Calculated properties

PBE0-D3(BJ)//ωB97X-D3(BJ) gives the gas-phase dissociative electron attachment e⁻ + Pt(MeCp)HMe2 → Pt(MeCp)HMe + CH3⁻ (remark: not checked against measurements) a thermochemical threshold at 0 K of 2.36 eV.

RPBE//r2SCAN+rVV10 predicts that the etch step *In + *AsH2 + HBr(g) → *In-Br + AsH3(g) (HBr turning AsH2 into AsH3; once the site has reacted with 2 HBr) on bare (110) surface of InAs (1.57 nm² surface cell) (remark: not checked against measurements; a better way to the gas may need less; includes a rearrangement after desorption) has a desorption energy of the gas-phase product of -0.73 eV.

rev-vdW-DF2//r2SCAN+rVV10 gives the reaction FeCl2* + CO(g) → FeCl2(CO)* at the added Fe atom (originally bonded to 4 Fe) on Fe(110) surface with an adatom (1.44 nm² surface cell) (remark: not checked against measurements; a ligand lies nearer to the terrace than to the adatom; a state may be metastable) a reaction energy of ligand uptake of -2.29 eV.

optB88-vdW//rev-vdW-DF2 gives the reaction NHN* → N2* + H* on Ir(100) (remark: the same calculation in rev-vdW-DF2 missed its lab check) an activation barrier relative to the adsorbed reactant of 0.99 eV.

transition-state theory on HSE06-D3(BJ)//r2SCAN+rVV10 predicts that the etch step (*O)2Si(OH)2 + H2O(g) → (*O)Si(OH)3 + *OH (H2O breaking the Si-O back bond, with a neighbouring group of the surface as the proton's relay; once the site has reacted with 1 H2O) on a-SiO<sub>2</sub> (1.4 free OH nm⁻²) (initial coordination shell of the reacting Si: 4 O at 1.61, 1.62, 1.63 and 1.63 Å, scissile bond 1.63 Å, supercell area 1.45 nm²) (remark: r2SCAN+rVV10 missed its lab check on barriers; one patch of a glass that a learned potential made; one site of one small amorphous model; the surface is metastable, as it has a lower form) has a log10 of the forward rate per vacant site (s⁻¹) from the gas at a reactant partial pressure of 1 Torr and 25 °C of -32.4, a log10 of the forward rate per vacant site (s⁻¹) from the gas at a reactant partial pressure of 1 Torr and 250 °C of -17.7, a log10 of the forward rate per vacant site (s⁻¹) from the gas at a reactant partial pressure of 1 Torr and 600 °C of -9.8, a common logarithm of the rate coefficient in s⁻¹ for crossing the barrier from the adsorbed state at 25 °C of -29.7, a common logarithm of the rate coefficient in s⁻¹ for crossing the barrier from the adsorbed state at 250 °C of -11.4 and a common logarithm of the rate coefficient in s⁻¹ for crossing the barrier from the adsorbed state at 600 °C of -1.6.

r2SCAN gives an O atom (bonded to 2 In and 1 Ga at 1.87 to 2.10 Å) in amorphous indium gallium oxide with an atomic In:Ga ratio of 2:1 (no defects, quench #4) (remark: such values missed their lab check; a learned potential made the glass) a ¹⁷O quadrupole coupling C_Q (eQV_zz/h) of 5.23 MHz and an asymmetry parameter η of the electric field gradient tensor of 0.42.

r2SCAN predicts that substitutional Ru on the Al site (Ru<sub>Al</sub>) in w-aluminum nitride (q = -2, spin state 2S = 3) has an off-center displacement of Ru of 0.29 Å.

RPBE ΔSCF on r2SCAN+rVV10 geometries gives a surface Pt atom (bonded to 9 Pt, and to Si of the adsorbate; 0.2 Å above the adsorbate-free surface's top heavy atom) beside the adsorbed product of the step SiHMe3 → SiMe3* + H* on pristine Pt(111) (coverage = 0.94/nm2) (remark: its lab check passed, but had no case like this; the program warned about the relaxation's electronic state; the product may have lower forms) a Pt 4f7/2 core-level binding energy relative to E<sub>F</sub> (calibrated against one experimental peak) of 71.32 eV and a Pt 4f7/2 relative binding energy (substrate line set to zero) of 0.26 eV.